1. perovskite KNiF3 [Pm-3m], Ba substituting for K, 12.5% Ba: DFT (PBEsol) maximum spin magnetic moment on a single atom 1.639 μ_B
2. ordered WS₁.₅Se₀.₅ [P3m1], neutral S vacancy defect (Vac_S) (site 2 of 3), vs. pure elements, 24 atoms/cell: MACE-MPA-0 (machine-learned potential) (remark: doubtful: it includes the strain energy of another functional's geometry) energy of formation 2.94 eV
3. Ge1 Ni2 Y2 [Immm]: DFT (r2SCAN) formation energy -0.64 eV/atom
4. Hf1 Se3 Te1 Zr1 [Pm]: PBE+D3(BJ) a-axis length 6.260 angstrom, lattice parameter b 3.762 angstrom, unit-cell parameter c 6.517 angstrom, ρ_calc 6.861 g/cm^3, mean nearest-neighbour (NN) spacing 2.701 angstrom, angle between the a and c axes of the conventional cell 90.30 degrees